tetragonal (P42/nmc) HfO2 with La on 6.25% of the cation sites and Nb on 6.25% of the cation sites, stress-free, one quasi-random Hf28La2Nb2O64 cell by r²SCAN (remark: the same calculation in r2SCAN+rVV10 missed its lab check; the tetragonal cell is distorted, and is tetragonal only on average) => tr(ε^S)/3 (static, relative) 42.4, smallest principal component of the clamped static dielectric tensor 21.0, intermediate principal value of the clamped static dielectric tensor 45.4, largest principal static dielectric constant at fixed strain 61.0
monoclinic (P21/c) ZrO₂ with La on 12.5% and Ce on 6.25% of cation sites and compensating vacancies on 3.12% of O sites, zero external stress, random alloy modelled by one Zr₂₆La₄Ce₂O₆₂ SQS by r²SCAN+rVV10 => tr(ε^S)/3 (static, relative) 22.1, smallest principal component of the clamped static dielectric tensor 19.0, intermediate principal value of the clamped static dielectric tensor 22.5, largest principal static dielectric constant at fixed strain 24.7
polar orthorhombic ZrO₂ (space group Pca2_1) with 12.5% of the cations replaced by Y and 6.25% by Mo, zero external stress, random alloy modelled by one Zr₂₆Y₄Mo₂O₆₄ SQS by GGA-PBEsol => tr(ε^S)/3 (static, relative) 28.0, clamped static relative permittivity along a (long axis) 22.7, static relative permittivity ε_r along the b axis at constant strain 31.1, static dielectric constant along the polar c axis at fixed strain 30.3
O-deficient, Cd-doped monoclinic Hf₀.₅Zr₀.₅O₂ (P21/c), 9.38% of cation sites holding Cd and 4.69% of O sites empty for charge neutrality, zero external stress, random alloy modelled by one Zr₁₅Hf₁₄Cd₃O₆₁ SQS by GGA-PBEsol => tr(ε^S)/3 (static, relative) 19.7, smallest principal component of the clamped static dielectric tensor 17.2, intermediate principal value of the clamped static dielectric tensor 20.3, largest principal static dielectric constant at fixed strain 21.6
gallium-doped tetragonal ZrO₂ (space group P42/nmc) with Ga on 6.25% of its cation sites and compensating vacancies on 1.56% of its O sites, in-plane cell vectors of the polar phase's (001) plane scaled by +1% biaxial strain, own orientation of lowest energy, one special quasi-random Zr₃₀Ga₂O₆₃ cell by DFT-LDA (remark: the same calculation in r2SCAN+rVV10 missed its lab check; functionals disagree widely) => tr(ε^S)/3 (static, relative) 42.9, zero-frequency out-of-plane permittivity, strain-clamped, with in-plane fourfold axis 52.4, smallest principal component of the clamped static dielectric tensor 19.7, intermediate principal value of the clamped static dielectric tensor 52.0, largest principal static dielectric constant at fixed strain 56.9
polar orthorhombic (Pca21) Hf0.5Zr0.5O2 with uncompensated vacancies on 1.56% of the O sites, (001) film at +2% biaxial strain, one quasi-random Hf16Zr16O63 cell by r²SCAN (remark: not checked against measurements) => tr(ε^S)/3 (static, relative) 26.2, ε_⊥ (static, normal to the film plane, fixed strain) 26.9, average high-frequency dielectric constant ε_∞ 5.06, clamped static relative permittivity along a (long axis) 21.8, static relative permittivity ε_r along the b axis at constant strain 30.0, static dielectric constant along the polar c axis at fixed strain 26.9
O-deficient, Sc-doped monoclinic Hf₀.₅Zr₀.₅O₂ (P21/c), 6.25% of cation sites holding Sc and 1.56% of O sites empty for charge neutrality, in-plane cell vectors of the polar phase's (111) plane scaled by -1% biaxial strain, own orientation of lowest energy, one special quasi-random Hf₁₅Zr₁₅Sc₂O₆₃ cell by DFT-LDA (remark: not checked against measurements; the monoclinic phase is strongly distorted) => tr(ε^S)/3 (static, relative) 22.6, clamped out-of-plane static permittivity, long axis ≈55° and twofold axis ≈55° from the film normal, normal within its acute angle 21.9, average high-frequency dielectric constant ε_∞ 5.11, smallest principal component of the clamped static dielectric tensor 17.0, intermediate principal value of the clamped static dielectric tensor 22.0, largest principal static dielectric constant at fixed strain 28.6
perovskite compound SrSnO₃, monodomain (001) epilayer at 0 K, +2% equibiaxial strain, Pnma, pseudocubic a ≤ b, fixed-strain boundary conditions by GGA-PBEsol (remark: not checked against measurements) => average total (electronic + ionic) dielectric constant 18.5, out-of-plane static dielectric constant 17.2, static relative permittivity along the a axis 19.2, static ε_r along b 19.2, static relative permittivity along the c axis 17.2